First-principles data

r²SCAN predicts that Nb$_3$NaO$_8$ (Ibam, #72) has a volumetric mass density of 5.33 g/cm^3, an energy relative to competing phases of 13 meV atom⁻¹ and a cohesion energy of 6.43 eV atom⁻¹.
r2SCAN+U gives ThFeBr$_6$ (P$\bar{1}$, #2) a volumetric mass density of 4.96 g/cm^3 and an energy relative to competing phases of 69 meV atom⁻¹.
r²SCAN gives InAuCs$_2$F$_6$ (Fm$\bar{3}$m, #225) a volumetric mass density of 6.04 g/cm^3, an energy relative to competing phases of 137 meV atom⁻¹ and a cohesion energy of 3.68 eV atom⁻¹.
r²SCAN gives PbTeO3 (P41) a volumetric mass density of 7.37 g/cm^3, an energy relative to competing phases of -10 meV atom⁻¹ and a cohesion energy of 3.94 eV atom⁻¹. When PbTeO3 (matthiasweilite, triclinic, P-1) is measured, the density is 7.314 g/cm³ (X-ray density).
GGA-PBE gives double perovskite ReMnCa$_2$O$_6$ (P2$_1$/c, #14) a volumetric mass density of 5.89 g/cm^3, an energy relative to competing phases of 36 meV atom⁻¹, a cohesion energy of 5.64 eV atom⁻¹ and a DOS(E$_F$) of 0.41 per eV per atom.
r²SCAN predicts that Bi$_2$EuO$_4$Br (P4/mmm, #123) has a volumetric mass density of 8.33 g/cm^3, an energy relative to competing phases of -87 meV atom⁻¹ and a cohesion energy of 4.39 eV atom⁻¹.
r²SCAN predicts that MnCu$_2$GeS$_4$ (Pmn2$_1$, #31) has a volumetric mass density of 4.18 g/cm^3, an energy relative to competing phases of 0 meV atom⁻¹ and a cohesion energy of 3.93 eV atom⁻¹. In experiments on it, the density is 4.087 g/cm³ (orthorhombic, X-ray density).
r²SCAN predicts that GdTiO3 (Pnma) has a volumetric mass density of 7.16 g/cm^3, an energy relative to competing phases of 2 meV atom⁻¹ and a cohesion energy of 6.94 eV atom⁻¹.
r2SCAN+U+rVV10 gives MnRb$_2$Cl$_5$ (Cmcm, #63) a volumetric mass density of 2.86 g/cm^3 and an energy relative to competing phases of 14 meV atom⁻¹.
r2SCAN+U predicts that PtNiF$_6$ (R$\bar{3}$, #148) has a volumetric mass density of 6.38 g/cm^3 and an energy relative to competing phases of -80 meV atom⁻¹. Measurements on PtNiF6 (R-3) find a density of 6.35 g/cm³ (LiSbF6 type, powder).
r²SCAN predicts that NiMg$_2$Si (P6$_3$/mmc, #194) has a volumetric mass density of 3.49 g/cm^3, an energy relative to competing phases of 179 meV atom⁻¹, a cohesion energy of 3.35 eV atom⁻¹ and a DOS(E$_F$) of 0.34 per eV per atom.
r2SCAN+rVV10 gives RhSCl (P2/m, #10) a volumetric mass density of 5.09 g/cm^3 and a cohesion energy of 3.95 eV atom⁻¹.
r2SCAN+rVV10 predicts that SnBr$_2$ (P6$_3$/m, #176) has a volumetric mass density of 4.85 g/cm^3, an energy relative to competing phases of -208 meV atom⁻¹ and a cohesion energy of 2.97 eV atom⁻¹. Measurements on SnBr2 (Pnma) find a density of 4.92 g/cm³ and a cohesive energy of 2.79 eV per atom (298 K).
r2SCAN+rVV10 predicts that Zn$_3$PdBa$_2$As$_4$ (P$\bar{4}$m2, #115) has a volumetric mass density of 6.51 g/cm^3, an energy relative to competing phases of 70 meV atom⁻¹, a cohesion energy of 3.40 eV atom⁻¹ and a DOS(E$_F$) of 0.36 per eV per atom.
r2SCAN+rVV10 gives Pb$_2$LiNaF$_6$ (P3, #143) a volumetric mass density of 6.55 g/cm^3, an energy relative to competing phases of 80 meV atom⁻¹ and a cohesion energy of 4.14 eV atom⁻¹.
r²SCAN predicts that SnMnF$_4$ (Cc, #9) has a volumetric mass density of 4.85 g/cm^3, an energy relative to competing phases of 86 meV atom⁻¹ and a cohesion energy of 4.23 eV atom⁻¹.
r²SCAN predicts that epsilon-Ti$_2$N has a volumetric mass density of 4.95 g/cm^3, an energy relative to competing phases of -52 meV atom⁻¹, a cohesion energy of 6.18 eV atom⁻¹ and a DOS(E$_F$) of 0.45 per eV per atom. Experiment gives it a density of 4.913 g/cm³ (X-ray density).
r2SCAN+rVV10 predicts that Li2MnSe2 (Fdd2) has a volumetric mass density of 3.61 g/cm^3, an energy relative to competing phases of 37 meV atom⁻¹ and a cohesion energy of 3.61 eV atom⁻¹.
r2SCAN+U predicts that VMnRbO$_4$ (P6$_3$, #173) has a volumetric mass density of 3.36 g/cm^3 and an energy relative to competing phases of -25 meV atom⁻¹.
r2SCAN+rVV10 predicts that Na2PdF4 (P4/mmm) has a volumetric mass density of 4.03 g/cm^3, an energy relative to competing phases of 74 meV atom⁻¹ and a cohesion energy of 3.74 eV atom⁻¹.
r²SCAN gives Na4CuAuAs2 (C2/m) a volumetric mass density of 4.87 g/cm^3, an energy relative to competing phases of -11 meV atom⁻¹ and a cohesion energy of 2.71 eV atom⁻¹.
r2SCAN+rVV10 gives CrMgN$_2$ (Pna2$_1$, #33) a volumetric mass density of 3.74 g/cm^3, a cohesion energy of 4.64 eV atom⁻¹ and a DOS(E$_F$) of 0.11 per eV per atom.
r²SCAN predicts that Al$_7$Ti$_2$Sc (Cmmm, #65) has a volumetric mass density of 3.37 g/cm^3, an energy relative to competing phases of 10 meV atom⁻¹, a cohesion energy of 4.32 eV atom⁻¹ and a DOS(E$_F$) of 0.40 per eV per atom.
r²SCAN predicts that SiB$_2$P$_2$ (I$\bar{4}$, #82) has a volumetric mass density of 2.84 g/cm^3, an energy relative to competing phases of 106 meV atom⁻¹ and a cohesion energy of 5.05 eV atom⁻¹.
r2SCAN+rVV10 predicts that AuPS$_4$ (C2/c, #15) has a volumetric mass density of 3.85 g/cm^3 and a cohesion energy of 3.46 eV atom⁻¹.
r2SCAN+U gives Cr2UO6 (P-31m) a volumetric mass density of 7.25 g/cm^3 and an energy relative to competing phases of -25 meV atom⁻¹. Experiment gives Cr2UO6 (phase not stated) a density of 7.31 g/cm³ (calculated from X-ray cell, powder X-ray diffraction).
r²SCAN gives PuCaF$_5$ (P4/mmm, #123) a volumetric mass density of 7.27 g/cm^3, an energy relative to competing phases of 88 meV atom⁻¹ and a cohesion energy of 5.52 eV atom⁻¹.
r²SCAN gives TlBa2TaO6 (Fm-3m) a volumetric mass density of 8.38 g/cm^3, an energy relative to competing phases of -35 meV atom⁻¹ and a cohesion energy of 5.79 eV atom⁻¹.
r2SCAN+rVV10 predicts that HgTl$_2$O$_2$ (P$\bar{3}$m1, #164) has a volumetric mass density of 9.52 g/cm^3, an energy relative to competing phases of 38 meV atom⁻¹ and a cohesion energy of 2.81 eV atom⁻¹.
r²SCAN gives CaNa$_2$O$_2$ (Pbcn, #60) a volumetric mass density of 2.58 g/cm^3, an energy relative to competing phases of 138 meV atom⁻¹ and a cohesion energy of 3.95 eV atom⁻¹.
r2SCAN+U+rVV10 gives RbNiWCl6 (P2221) a volumetric mass density of 3.61 g/cm^3 and an energy relative to competing phases of 70 meV atom⁻¹.
r²SCAN predicts that Zn2AuGaO4 (P-3m1) has a volumetric mass density of 7.99 g/cm^3, an energy relative to competing phases of 55 meV atom⁻¹, a cohesion energy of 4.03 eV atom⁻¹ and a DOS(E$_F$) of 0.012 per eV per atom.